Simulation summary

Compound	Space group	Case	Functional	Remark	E_f [eV]
trigonal VTaCSi	P-3m1, trigonal	neutral Ta interstitial, 32-atom cell, from the pure elements	r²SCAN	-	2.78
rhombohedral Ga3Al5P2As6	R3m, rhombohedral	neutral H at an interstitial site, 48-atom cell, from the pure elements	MS-PBEl	doubtful: it includes the strain energy of another functional's geometry	1.79
monoclinic TiSi2C3	Cm, monoclinic	neutral vacant Si site (site 2 of 4), 48-atom cell, from the pure elements	r²SCAN	-	5.57
orthorhombic NaBaTa2O6	Cmmm, orthorhombic	neutral vacant O site (site 2 of 2), 30-atom cell, from the pure elements	r²SCAN	-	7.02